Calculated properties

r2SCAN run on oxygen vacancy containing a single hydrogen atom, low-density amorphous InGaZnO4, 4.75 g/cc, charge state 0, H bonded to Ga (1.61 Å) and Zn (1.74 Å), closest O 2.77 Å away from H (remark: a learned potential made the glass) finished: Bader charge of H = -0.41 e